Simulation summary

According to DFT-HSE06, monazite-type LaAsO4 (P21/c) (remark: without LO-TO splitting) has a highest zone-center phonon of 886 cm-1. According to the study of a defect (r2SCAN, against HSE06's band edges, with one trapped carrier's self-interaction removed), copper in an interstitial position in Mg<sub>2</sub>Al<sub>2</sub>O<sub>5</sub> (Pmma, #51) has a defect's formation energy in mid-gap, under the growth that favours it of 2.74 eV and a mid-gap cost of interstitial Cu from its element of 2.74 eV. At the DFT-r2SCAN level, the (001) surface plane of MgGaAl (Pnma, #62) shows a surface energy of 0.86 J/m2. At the r2SCAN+rVV10 level, vanadium ditelluride (P-3m1, #164) shows a largest atomic moment of 1.57 μB, a magnetisation of 0.00 T, a size of the spin polarisation at Fermi level of 0.00 % and a lead of parallel spins over the best other order of -6 meV per magnetic atom. According to DFT-r2SCAN, MgSeO<sub>4</sub>·2H<sub>2</sub>O (I-43d, #220) has a volume of 9.9 Å³/atom. According to DFT-r2SCAN, Mg4ZnO5 (I4/m) has a formation energy of -2.71 eV/atom. According to DFT-HSE06, Ni<sub>3</sub>Ru<sub>3</sub>Al<sub>4</sub>Te<sub>2</sub> (P-4m2, #115) has a formation energy of -0.59 eV/atom. At the the study of doping limits (r2SCAN+rVV10, against HSE06's band edges) level, In2AsTe (P-3m1) shows a p-type doping limit above the valence-band top of 0.27 eV and a n-type doping limit below the conduction-band bottom of -0.07 eV. At the r2SCANh level, YCu<sub>16</sub>In<sub>8</sub>B<sub>7</sub>Se<sub>32</sub> (P-4, #81) shows a computed band gap of 1.52 eV. At the r2SCAN0 level, Mg<sub>16</sub>SnSi<sub>7</sub>O<sub>32</sub> (Cm, #8) shows a volume of 9.5 Å³/atom. At the DFT-r2SCAN level, ThRhAsO (P4/nmm, #129) shows a volume of 16.9 Å³/atom. At the DFT-r2SCAN level, KBa<sub>7</sub>Ni<sub>9</sub>Ru<sub>3</sub>Zn<sub>4</sub>GeAs<sub>15</sub> (Pmm2, #25) shows an energy above competing phases of 33 meV/atom, a cohesive energy of 3.93 eV/atom and a states at Fermi level of 0.52 per eV per atom. According to derived from HSE06, and from the study of a defect (r2SCAN, against HSE06's band edges), hydrogen in an interstitial position in barium metatantalate (P-31m, #162) has a formation energy of H⁺ at hydrogen's donor level of 1.76 eV. According to TASK, HfSnO<sub>4</sub> (P2/c, #13) has a computed excess of the least direct gap over the band gap in TASK of 0.08 eV. According to r2SCAN+rVV10, Li<sub>3</sub>InO<sub>3</sub> (R-3, #148) has a formation energy of -1.98 eV/atom. At the DFT-r2SCAN level, FeNiSi4 (P4/mmm) shows a density of 4.93 g/cm³, an energy above competing phases of 29 meV/atom, a cohesive energy of 4.95 eV/atom and a states at Fermi level of 0.34 per eV per atom. At the DFT-r2SCAN level, Ca15Ge8SiO32 (P1) shows a bulk modulus of 87 GPa. At the DFT-r2SCAN level, Mg<sub>3</sub>CdO<sub>4</sub> (Cmmm, #65) shows a volume of 10.3 Å³/atom. According to DFT-r2SCAN, the (111) surface of MnNi12Ga2Sb (I4/mmm) has a work function of 4.70 eV. According to DFT-r2SCAN, Hf<sub>2</sub>TaNbC<sub>4</sub> (P2/m, #10) has a formation energy of -0.91 eV/atom. At the DFT-r2SCAN level, the (010) surface plane of Cu<sub>2</sub>Mo<sub>4</sub>O<sub>13</sub> (P-1, #2) shows a surface energy of 0.20 J/m2. According to r2SCAN+rVV10, AlNbSe2I5 (C2/m) has a density of 4.77 g/cm³ and a cohesive energy of 3.26 eV/atom. According to a fit to the RPA's screening (on r2SCAN's bands), BaAgScSeS2 (P21/m) has an inverse range of the screening of 1.28 Å⁻¹. According to DFT-r2SCAN, (H<sub>3</sub>O)Ti<sub>2</sub>O<sub>3</sub>(HF)F<sub>3</sub>·2H<sub>2</sub>O (P-1, #2) has a density of 2.36 g/cm³, an energy above competing phases of 60 meV/atom and a cohesive energy of 4.41 eV/atom.